DFT results

When the reaction Al(C2H5)(Cp)* → Al(Cp)* + C2H5* on Al/Ir-terminated IrAl(110) is calculated with harmonic transition-state theory on RPBE//rev-vdW-DF2 (remark: no saddle, as the path falls straight to the products), the log10 of the forward rate constant in s⁻¹ (200 °C) is 3.5, the log10 of the forward rate constant in s⁻¹ (300 °C) is 5.3, the log10 of the forward rate constant in s⁻¹ (400 °C) is 6.6 and the log10 of the backward rate constant in s⁻¹ (300 °C, per site at unit coverages) is 2.8.
We ran PBE0-D3(BJ)//ωB97X-D3(BJ) on gas-phase negative ion formation via e⁻ + SnH3Br → SnH2Br + H⁻ (remark: not checked against measurements) and found that its thermochemical threshold energy at 0 K is 2.41 eV.
When SiCl4 adsorbed on bare Cu(111) (coverage 1.14 per nm², intact) is calculated with r²SCAN+rVV10 (remark: at best metastable, as a reacted form is lower in r2SCAN+rVV10), the shortest nonbonded distance from adsorbate Cl to surface Cu is 3.17 Å and the largest change in Si-Cl bond length on adsorption is 0.005 Å.
When an O atom (neighbours Ga at 1.83 Å (which has 4 O), Zn at 2.11 Å (5 O), In at 2.18 Å (5 O), In at 2.32 Å (5 O); 3.04 Å from the defect) at an O vacancy holding one H (charge -1; as H on metal; the missing O was bonded to 2 In and 1 Zn; nearest metals In at 1.7 Å, In at 2.1 Å, Zn at 2.1 Å, In at 3.4 Å and In at 3.5 Å) in amorphous In-Ga-Zn oxide (In:Ga:Zn = 4:2:3) is calculated with HSE06 on r²SCAN geometries (remark: such values missed their lab check; a learned potential made the glass; metals trap two of the electrons, and in HSE06 such forms are almost never as stable as charge +1), the quadrupole coupling C_Q of ¹⁷O is 3.43 MHz and the field-gradient asymmetry η is 0.46.
When the aqueous-phase reaction [Cu(C2H3N3)(H2O)5]²⁺ + C2H3N3 → [Cu(C2H3N3)2(H2O)3]²⁺ + 2 H2O (ligand, in any protonation state: 1,2,4-triazole) is calculated with ωB97M-V/C-PCM//B3LYP-D4 with no outer waters (remark: the same calculation in ωB97M-V/SMD missed its lab check), the log10 of the binding constant at 25 °C is 2.1.
We ran r²SCAN+rVV10 on one Ar atom in HfSiO4 (amorphous) (most stable location in one simulation box, center-to-nearest-atom distance in undisturbed glass: 3.32 Å, shortest contact: Ar···O 3.37 Å) (remark: not checked against measurements; a learned potential made the glass) and found that its solution energy (from the free gas, negative if bound) is -0.32 eV and its zero-point correction to the solution energy is 0.01 eV.
When B3-type GaN with Sc at 37.5% cation-site occupancy (no applied stress, one SQS realization with cell contents Ga30Sc18N48) is calculated with PBEsol, the lattice constant a is 4.629 Å.
When an ordered monolayer of the amine C12H27N (R-NH2 → RNH2*, R = dodecyl) on bare TiN(100) is calculated with rev-vdW-DF2 (remark: not checked against measurements; a small difference, which magnifies errors), the reaction energy per added molecule (on going from 3.20 to 3.74 per nm², negative if favourable) is -1.2 eV and the reaction energy per added molecule (on going from 3.74 to 4.48 per nm², negative if favourable) is -1.9 eV.
When the reaction Zr* + 4 F* + 2 Hhfac(g) → Zr vacancy + ZrF2(hfac)2(g) + 2 HF(g) at a top Zr atom (originally bonded to 6 F) on (100) face of β-ZrF4 (lateral cell area of 1.54 nm²) is calculated with HSE06-D3(BJ)//r²SCAN+rVV10 (remark: r2SCAN+rVV10 missed its lab check on which materials etch), the overall reaction energy per atom removed is 2.75 eV.
We ran rev-vdW-DF2//r²SCAN+rVV10 on the reaction Ru(tmm)(CO)3 → Ru(tmm)(CO)2* + CO* (Ru(tmm)(CO)3 = tricarbonyl(trimethylenemethane)ruthenium) on pristine Co(0001) (lateral cell area: 0.84 nm²) (remark: not checked against measurements) and found that its reaction energy (from the separated reactants to the adsorbed products) is -3.00 eV.
We ran r²SCAN+rVV10 on clean C54-TiSi2(001) with adsorbed Cl2 (coverage 0.64 per nm², reacted: split into 2 × Cl (on Ti), 1 Cl-Cl bond opened) (remark: not checked against measurements; the thin slab distorts; the surface is metastable, as it has a lower form) and found that its reactive adsorption energy from the gas (negative if exothermic) is -6.03 eV.
We ran CCSD(T)//PBE0-D3(BJ) on the gas-phase reaction InH2(iBu) → InH3 + Me2C=CH2 (remark: not checked against measurements) and found that its reaction enthalpy at 298 K is 86.5 kJ/mol.